First-principles data

A surface Ta atom (bonded to 5 N; 0.7 Å below the surface's top heavy atom; one of 16 alike) of bare cubic TaN(100), distorted was studied in PBEsol ΔSCF on r2SCAN+rVV10 geometries (remark: its lab check passed, but had no case like this; the thin slab distorts; the surface is metastable, as it has a lower form; the slab is probably too thin, so it may be 0.4 eV off), where its Ta 4f7/2 chemical shift referenced to the substrate's own Ta 4f7/2 line equals -0.25 eV.